Mo(110) slab with a p(2×1) array of O adatoms in threefold-coordinated hollows (½ monolayer), Mo atom (bonded to 2 O and 2 Cl, and to O and Mo of the surface) of intact adsorbed MoO2Cl2, surface coverage 0.89 nm⁻² by r2SCAN+rVV10 (remark: partly dissociated, with a bond stretched by over 18%) → shortest Mo–O bond 1.79 Å, longest Mo–O bond 2.07 Å, shortest Mo–Cl bond 2.26 Å, longest Mo–Cl bond 2.27 Å, Mo(adsorbate)-O(surface) bond distance 2.10 Å, Mo–Mo bond length to the surface 2.63 Å